First-principles data

aluminum nitride in P63mc, ordered alloy formed by replacing 1 out of every 2 Al atoms with B, wurtzite structure, neutral AlBN2 cell of symmetry Cm, B fills whole (0001) planes, in shear on (10-10) along [-12-10], other stresses relaxed by GGA-PBEsol (remark: not checked against measurements; the cell distorts with no load, and only one orientation of that was followed; B has broken a bond, so the cell is no longer wurtzite; earlier instabilities weren't tested) -> τ_ideal (true shear stress, first peak) 6.19 GPa, engineering shear strain at peak shear stress 14 %, change in ideal shear strength relative to the pure host -63.1 %